Zr3Sc3Ru2Au4 in I4/mmm, No. 139 was studied in r²SCAN, where its heat of formation equals -0.71 eV/atom. Ge3Sn11 in R3m, No. 160 was studied in GGA-PBEsol, where its heat of formation equals 0.04 eV/atom. CaIn4Bi2 in C2/m was studied in GGA-PBEsol, where its heat of formation equals -0.22 eV/atom. Within SevenNet-0 (machine-learned potential), ordered BaPdTe0.5Se0.5 in C2/m, No. 12 is found to have a heat of formation of -1.21 eV/atom. Within r²SCAN, Sn2STe3 in P-3m1 (remark: doubtful: it includes the strain energy of another functional's geometry) is found to have a heat of formation of -0.04 eV/atom. Within r²SCAN, TaCoIr2 in I-4m2, No. 119 is found to have a heat of formation of -0.37 eV/atom. Within PET-MAD-S 1.6 (machine-learned potential), ordered YIn1.5Ga1.5N4 in P3m1, No. 156 is found to have a heat of formation of -0.62 eV/atom. Within BLYP+SOC, NaK2Br3 in I4/mmm, No. 139 (remark: doubtful: it includes the strain energy of another functional's geometry) is found to have a heat of formation of -1.79 eV/atom. Y2Sc2InN5 in Immm, No. 71 was studied in HSE, where its heat of formation equals -1.46 eV/atom. Po3TeSe8 in C2, No. 5 was studied in PET-MAD-S 1.6+D3(BJ) (machine-learned potential), where its heat of formation equals -0.02 eV/atom. Within MACE-MPA-0 (machine-learned potential), AlB2-type ScZn2 is found to have a heat of formation of -0.37 eV/atom. Within WC, CsVOBr2Cl2 in C2, No. 5 is found to have a heat of formation of -1.57 eV/atom. Within GGA-PBEsol, ordered Na0.5Rb0.5O in Imm2, No. 44 is found to have a heat of formation of -1.03 eV/atom. Within r²SCAN, SnPt4S3Se7 in P3m1, No. 156 (remark: doubtful: it includes the strain energy of another functional's geometry) is found to have a heat of formation of -0.43 eV/atom. Within HSE, BaAuIn2Ge in I4mm, No. 107 is found to have a heat of formation of -0.55 eV/atom. BaNaAuF6 in C2 was studied in SevenNet-0 (machine-learned potential), where its heat of formation equals -2.31 eV/atom. YAgOS in R-3m, No. 166 was studied in MACE-MPA-0 (machine-learned potential), where its heat of formation equals -1.99 eV/atom. Within MACE-MPA-0+D3(BJ) (machine-learned potential), In2SiGeO7 in P2_1, No. 4 is found to have a heat of formation of -2.15 eV/atom. Within HSE, NiZnSi in Imma, No. 74 is found to have a heat of formation of -0.15 eV/atom. B2NP in Pmn2_1, No. 31 was studied in MS2 (remark: doubtful: it includes the strain energy of another functional's geometry), where its heat of formation equals -0.39 eV/atom. LaLuH4 in P4/mmm (1 + 1 superlattice) was studied in LAK, where its heat of formation equals -0.73 eV/atom. Within GGA-PBEsol, ScGeO in P4/nmm, No. 129 is found to have a heat of formation of -2.00 eV/atom. Within rMS-RPBEl, Ag3NbS3Se in R3m, No. 160 is found to have a heat of formation of -0.43 eV/atom. Within r²SCAN, HfZr2Pt3Sn3 in Amm2 is found to have a heat of formation of -0.86 eV/atom. Within HSE, ZnPdNiIn in F-43m, No. 216 is found to have a heat of formation of -0.42 eV/atom. Within BEEF-vdW, K2RuO2F in P-3m1, No. 164 is found to have a heat of formation of -1.60 eV/atom. ordered Mg0.4Cd0.6S0.8Se0.2 in Imm2, No. 44 was studied in WC, where its heat of formation equals -0.95 eV/atom. Within GGA-PBEsol, In4AsBi3 in R3m is found to have a heat of formation of 0.03 eV/atom. WTa2S2Se4 in Cm, No. 8 was studied in rVV10, where its heat of formation equals -0.80 eV/atom. Ti2PtIn in P4/mmm was studied in RPA@r²SCAN (remark: doubtful: it includes the strain energy of another functional's geometry), where its heat of formation equals -0.53 eV/atom. Sr3In2O5Se in P4/mmm was studied in SevenNet-0 (machine-learned potential), where its heat of formation equals -2.05 eV/atom. Cd2Zn2STe3 in Amm2 was studied in PET-MAD-S 1.6 (machine-learned potential), where its heat of formation equals -0.62 eV/atom.